Task: estimate the PBEsol result for the (10-10) face of TaN (tantalum nitride) (P6<sub>3</sub>/mmc) (10.0 Å thick film).
Answer: mean distance to the nearest neighbour 2.173 Å, distance between the film's outermost nuclei 8.755 Å and shortest distance between two atoms 2.105 Å